{"compound": "freestanding (111)-oriented ZrO2 thin film 5 cation layers thick, cut from the ferroelectric orthorhombic Pca2_1 phase", "system": "polar axis along c, 3 NH3 adsorbed on each surface per 46 Å² cell", "method": "PBEsol on r²SCAN+rVV10 geometries", "remark": "not checked against measurements; sensitive to the arrangement of H", "difference in vacuum energy level, positively poled face minus negatively poled face [eV]": -1.18}